DFT results

Task: estimate the ωB97X-D3(BJ) result for gaseous PdBr2 (name: palladium dibromide).
Answer: distance from central Pd to ligand Br 2.293 Å and Br–Pd–Br angle 93 °